First-principles data

DD-r2SCAN run on monoclinic HfO2 (space group P21/c), Si_{Hf}-Si_{Hf} pair, total magnetization (μB): 1 for q = -1, 0 for q = -2 (remark: one charge is never the lowest (negative U); the host also self-traps holes; such values missed their lab check) finished: vertical emission energy if radiative (hole capture at charge -2) = 4.04 eV
HSE06 run on cubic diamond (C), Na_{C}, total magnetization (μB): 2 for q = +1, 3 for q = 0, metastable minimum for q = +1 (remark: may be a broken-symmetry spin state; such energies were too low in their lab check) finished: vertical emission energy if radiative (electron capture at charge +1) = 3.80 eV, vertical photoionization energy (electron release from charge 0) = 3.92 eV, vertical emission energy if radiative (hole capture at charge 0) = 1.38 eV, vertical photoionization energy (hole release from charge +1) = 1.49 eV
r2SCAN run on ordered Hf0.5Zr0.5O2 (space group Pc), H_{i}-Al_{Zr} pair, total magnetization (μB): 0 for q = 0, 1 for q = -1 (remark: one charge is never the lowest (negative U); one charge would lose its carrier to a band; the host also self-traps holes; such energies were too low in their lab check) finished: vertical emission energy if radiative (hole capture at charge -1) = 3.56 eV
r2SCAN run on beta-Ga2O3 (space group C2/m), Nb_{Ga}, 6-coordinate Ga site, mean Ga–O bond length 2.00 Å, spin-only moments 0 μB (charge +2) and 1 μB (charge +1) (remark: the host also self-traps holes; such energies were too low in their lab check) finished: vertical emission energy if radiative (hole capture at charge +1) = 1.35 eV
HISS run on sapphire (Al2O3), Zr_{Al}, total magnetization (μB): 0 for q = +1, 1 for q = 0 (remark: such values missed their lab check) finished: vertical emission energy if radiative (electron capture at charge +1) = 1.49 eV, vertical photoionization energy (electron release from charge 0) = 3.95 eV, vertical emission energy if radiative (hole capture at charge 0) = 5.49 eV, vertical photoionization energy (hole release from charge +1) = 7.95 eV
HSE06 run on 4H-SiC, H_{i}-Cl_{C} pair, C(k) site, total magnetization 0 μ_B (q = +2) and 1 μ_B (q = +1) (remark: such energies were too low in their lab check) finished: vertical emission energy if radiative (electron capture at charge +2) = 0.50 eV, vertical photoionization energy (electron release from charge +1) = 1.54 eV, vertical emission energy if radiative (hole capture at charge +1) = 1.60 eV, vertical photoionization energy (hole release from charge +2) = 2.64 eV
DD-r2SCAN run on diamond cubic Si, O_{i}-Te_{Si} pair, total magnetization (μB): 1 for q = +1, 0 for q = 0 (remark: depends on the cell's size; such values missed their lab check) finished: vertical emission energy if radiative (electron capture at charge +1) = 0.13 eV, vertical photoionization energy (electron release from charge 0) = 0.16 eV, vertical emission energy if radiative (hole capture at charge 0) = 0.99 eV, vertical photoionization energy (hole release from charge +1) = 1.02 eV
HISS run on rutile TiO2 (space group P42/mnm), Cu_{Ti}, total magnetization (μB): 5 for q = +2, 4 for q = +1, metastable minimum for q = +1 (remark: the same atoms are lower as another defect; depends on the cell's size; such values missed their lab check) finished: vertical emission energy if radiative (electron capture at charge +2) = 2.04 eV
HSE06 run on wurtzite GaN, H_{i}-In_{Ga} pair, total magnetization (μB): 1 for q = 0, 0 for q = -1, metastable minimum for q = 0 (remark: one charge is never the lowest (negative U); the pair isn't bound at some charges; such energies were too low in their lab check) finished: vertical emission energy if radiative (electron capture at charge 0) = 0.33 eV, vertical photoionization energy (electron release from charge -1) = 2.06 eV, vertical emission energy if radiative (hole capture at charge -1) = 1.15 eV, vertical photoionization energy (hole release from charge 0) = 2.89 eV
HISS run on wurtzite AlN, Sb_{N}, total magnetization (μB): 0 for q = +4, 1 for q = +3, metastable minimum for q = +3 (remark: one charge is never the lowest (negative U); the spin is unsure; a lower electronic state was found; an unsure charge correction; such values missed their lab check) finished: vertical emission energy if radiative (electron capture at charge +4) = 4.07 eV, vertical photoionization energy (hole release from charge +4) = 2.55 eV
DD-r2SCAN run on bixbyite Y2O3, Si_{Y}, 6-coordinate Y site, mean Y–O bond length 2.28 Å, spin-only moments 0 μB (charge +1) and 1 μB (charge 0) (remark: one charge is never the lowest (negative U); such values missed their lab check) finished: vertical emission energy if radiative (electron capture at charge +1) = 0.08 eV, vertical photoionization energy (electron release from charge 0) = 2.38 eV
r2SCAN run on bixbyite In2O3 (space group Ia-3), Ru on In's site, on the In site with 6 O neighbours at a mean 2.18 Å, net spin 3 μB at charge +2 and 2 μB at charge +1 (remark: the host also self-traps holes; such energies were too low in their lab check) finished: vertical emission energy if radiative (hole capture at charge +1) = 0.35 eV, vertical photoionization energy (hole release from charge +2) = 1.57 eV